First-principles data

AgMg2GeSe4 [I-42m]; r2SCAN+rVV10; principal EFG component V_zz at the Ge site -0.81 ×10²¹ V/m²; Ge quadrupolar asymmetry parameter η_Q 0.00; Ge NQCC (absolute value) 3.82 MHz; Ge NQR frequency ν_NQR (highest line) 0.637 MHz; principal EFG component V_zz at the Se site 20.7 ×10²¹ V/m²; Se quadrupolar asymmetry parameter η_Q 0.05
Ca2MnGe2 [C2/m]; DFT-r2SCAN; average volume of calcium atoms by Bader partitioning 14.9 Å^3; average volume of manganese atoms by Bader partitioning 17.8 Å^3; average volume of germanium atoms by Bader partitioning 32.4 Å^3
ScCoRu2C [P4/mmm]; DFT-r2SCAN; reflectivity for light of wavelength 450 nm 50 %; reflectivity for light of wavelength 550 nm 52 %; reflectivity for light of wavelength 633 nm 51 %; reflectivity for light of wavelength 650 nm 50 %
TmTi2Ga4 [I4/mmm]; DFT-r2SCAN; Ga 4p orbital occupancy per atom 2.3; occupied Ga 4p band centre relative to E_F -3.11 eV
Sc7SiS5 [Cmcm]; DFT-r2SCAN; ρλ product along the least favorable axis 33.7 ×10⁻¹⁶ Ω m²
Ca3In2Sb4 [Pnnm]; r2SCAN+rVV10 shifted to the HSE06 gap; refractive index at 589 nm for light polarized along a 4.64; b-axis refractive index at 589 nm 4.59; RI at 589 nm (along c) 4.24
Rb2TiSb2 [Ibam]; r2SCAN+rVV10; E_f -0.6 eV per atom
TlCu2OsCl8 [P-1]; r2SCAN+rVV10; N(E_F) including spin-orbit coupling 0.15 per eV per atom
Ni2CoSe4 [P-1]; DFT-r2SCAN; magnetic moment per atom 0.0 μB/atom
LiPtCl4 [C2/c]; r2SCAN+rVV10 shifted to the HSE06 gap; refractive index at 589 nm in a direction 23° from the a axis 2.25; n at 589 nm along the indicatrix axis 19° from the crystallographic c axis 2.27; b-axis refractive index at 589 nm 4.79
ScCoGa4 [Cmcm]; DFT-r2SCAN; 3d-projected local density of states at the Fermi level per eV per scandium atom 0.44; 3d-projected local density of states at the Fermi level per eV per cobalt atom 0.62; 4s-projected local density of states at the Fermi level per eV per gallium atom 0.037; 4p-projected local density of states at the Fermi level per eV per gallium atom 0.17
Sc8IrAg2 [C2/m]; DFT-r2SCAN; average volume of scandium atoms by Bader partitioning 14.4 Å^3; average volume of iridium atoms by Bader partitioning 43.9 Å^3; average volume of silver atoms by Bader partitioning 38.8 Å^3
Ba3Np2O7 [I4/mmm]; r2SCAN shifted to the HSE06 gap; absorption threshold for vertical transitions at α = 1 μm⁻¹ 3.26 eV; calculated onset energy in excess of the band gap E_g 0.29 eV; absorption threshold for vertical transitions at α = 10 μm⁻¹ 3.51 eV; direct contribution to the absorption coefficient at 589 nm 0.00 per μm; ideal PCE at 0.5 μm absorber thickness (direct transitions only) 2.6 %
Au4SiP8 [I41/a]; DFT-r2SCAN; E_f -0.1 eV per atom
C6H10Br2Cl2CuN8 [P21/c]; r2SCAN+rVV10 shifted to the HSE06 gap; refractive index at 589 nm in a direction 34° from the a axis 1.81; n at 589 nm along the indicatrix axis 36° from the crystallographic c axis 1.90; b-axis refractive index at 589 nm 1.93
SrCuAu4Ga2 [R-3m]; DFT-r2SCAN; N(E_F) including spin-orbit coupling 0.35 per eV per atom
Rb2LiRhBr6 [P-3m1]; r2SCAN+rVV10 shifted to the HSE06 gap; absorption threshold for vertical transitions at α = 1 μm⁻¹ 3.07 eV; calculated onset energy in excess of the band gap E_g 0.24 eV; absorption threshold for vertical transitions at α = 10 μm⁻¹ 3.75 eV; direct contribution to the absorption coefficient at 589 nm 0.00 per μm; ideal PCE at 0.5 μm absorber thickness (direct transitions only) 3.9 %
Mg6ZrBi [Amm2]; DFT-r2SCAN; average volume per atom 23 Å³ per atom
Sc6Fe2Ag [Immm]; DFT-r2SCAN; unscreened plasma frequency 1.74 eV; root-mean-square Fermi velocity 1.51 ×10⁵ m/s; ρ_0 × λ 27.6 ×10⁻¹⁶ Ω m²; minimum plasma frequency 1.62 eV; maximum plasma frequency 1.94 eV; figure of merit ρλ along the optimal transport axis 20.6 ×10⁻¹⁶ Ω m²
La3ZnO [Cmcm]; r2SCAN+rVV10; shear modulus G 26.4 GPa; E 68.8 GPa; lateral contraction ratio ν 0.30; calculated density 6.69 g/cc; K 57.4 GPa; universal anisotropy 0.11
K3La2ScSe6 [C2/m]; r2SCAN+rVV10; Sc NQCC (absolute value) 0.501 MHz; Sc NQR frequency ν_NQR (highest line) 0.107 MHz
ordered W0.25Mo0.75Se0.5S1.5 [P-6m2]; r2SCAN+rVV10; calculated SOC-corrected minimum direct gap 0.58 eV
TiTc [Pm-3m]; DFT-r2SCAN; dip position in the reflection spectrum 700 nm; reflectance R(λ_dip) 42 %
Cs2PbGeO4 [Pmmn]; DFT-r2SCAN; effective mass of holes in the b direction 0.40 m₀; effective hole mass along the crystallographic c axis 24 m₀; hole effective mass along the a axis 25 m₀